PBEsol gives MoAu7 (P-6m2) a density of 18.20 g/cm³, a mean distance to the nearest neighbour of 2.821 Å, a lattice constant a of 5.755 Å, a lattice constant c of 4.690 Å and a mean distance from the Au site to its 12 nearest neighbours of 2.878 Å.
r²SCAN gives trigonal In3BP3As (P3m1, no. 156) a density of 4.744 g/cm³, a mean distance to the nearest neighbour of 2.361 Å, a lattice constant a of 3.979 Å, a lattice constant c of 13.35 Å and a mean distance from the B site to its 4 nearest neighbours of 2.277 Å.
r²SCAN gives tetragonal Co4NbGe6 (I-42m, no. 121) a density of 7.992 g/cm³, a mean distance to the nearest neighbour of 2.324 Å, a lattice constant a of 6.118 Å, a lattice constant c of 8.486 Å and a mean distance from the Nb site to its 16 nearest neighbours of 3.023 Å.
r²SCAN gives HfFeNiSi2 (Cccm) a density of 8.730 g/cm³, a mean distance to the nearest neighbour of 2.344 Å, a lattice constant a of 5.255 Å, a lattice constant b of 9.409 Å, a lattice constant c of 5.373 Å and a mean distance from the Fe site to its 4 nearest neighbours of 2.211 Å.
Experiment gives PdSi (Pnma) a density of 7.69 g/cm³. r²SCAN gives PdSi (F-43m) a density of 5.649 g/cm³, a mean distance to the nearest neighbour of 2.342 Å, a lattice constant a of 5.408 Å and a shortest distance from Pd to another atom of 2.342 Å.
r²SCAN gives tetragonal Cd2Pt2SeTe3 (I4/mmm, no. 139) a density of 9.579 g/cm³, a mean distance to the nearest neighbour of 2.801 Å, a lattice constant a of 5.735 Å, a lattice constant c of 11.35 Å and a mean distance from the Pt site to its 6 nearest neighbours of 2.858 Å.
r²SCAN predicts that MgTi2Ga (I-4m2) has a density of 4.607 g/cm³, a mean distance to the nearest neighbour of 2.767 Å, a lattice constant a of 3.913 Å, a lattice constant c of 8.936 Å and a mean distance from the Ti site to its 12 nearest neighbours of 2.902 Å.
HSE06 gives tetragonal ordered AlP0.5As0.5 (P-4m2, no. 115) a density of 3.070 g/cm³ and a mean distance to the nearest neighbour of 2.399 Å.